PBE+D3(BJ) run on Ga2SeS, sheet, ε_biax = -1% in plane (remark: doubtful) finished: ionization energy = 6.1 eV